compound, space group, theory, exchange stiffness [pJ/m]
SrEu2(AsO4)2, R-3m, r²SCAN+U, 0.11
BaEu2P2O8, R-3m, r²SCAN+U, 0.07